* hexagonal intermetallic Y3CoAl3Sn2(10-10) surface [P-62m], 6.2 Å thin film: DFT (PBEsol) (remark: doubtful) density of states within about 0.2 eV of the Fermi level 0.755 states/eV per atom
* tetragonal intermetallic BaPt2Zn2 [I4/mmm], point defect K_Ba, substitution level 1/5: DFT (r2SCAN) density of states within about 0.4 eV of the Fermi level 0.328 states/eV per atom
* ZrSbSe [Immm]: DFT (r2SCAN) (remark: without LO-TO splitting) highest zone-center phonon frequency 243 cm⁻¹
* trigonal ordered Mg0.5Cd0.5S0.5Se0.5(11-20) surface [P3m1], 4.2 Å thin film: hybrid DFT (HSE06) ionization potential 6.94 eV
* Ta4GeSi [P4/mcc], (101) surface, 3.9 Å film: DFT (r2SCAN) mean distance to the nearest neighbour 2.587 Å, distance between the film's outermost nuclei 2.764 Å, shortest distance between two atoms 2.504 Å
* monoclinic titanium molybdenum niobium carbide (TiMo2NbC4) [C2/m], (010) face, 7.7 Å thin film: vdW-DF3-opt2 density of states within about 0.2 eV of the Fermi level 0.601 states/eV per atom
* BeCd2Zn5Te8 [R3m], neutral Te-on-Cd antisite (site 2 of 2), 48-atom cell, from the pure elements: hybrid DFT (HSE06) formation energy 3.08 eV
* triclinic TlSbSe2 [P1], point defect As_Se (site 2 of 4), substitution level 1/24: MACE-MPA-0 (machine-learned potential) substitution energy 1.15 eV
* La3Ga4 [Immm]: DFT (r2SCAN) bulk modulus 56 GPa
* monoclinic Mo3S2Se4 [Cm], sheet, 1-layer: DFT (r2SCAN) (remark: doubtful: it includes the strain energy of another functional's geometry) formation energy -0.81 eV per atom
* Co2HfSi2 [I4/mmm], Ir substituting for Hf, 1 in 5: vdW-DF-C09 (remark: doubtful: it includes the strain energy of another functional's geometry) substitution energy 3.52 eV
* trigonal ordered InTe0.5Se0.5 [P-3m1], sheet, 1-layer: r²SCAN+rVV10 hole mass (harmonic mean over directions) 0.242 m_e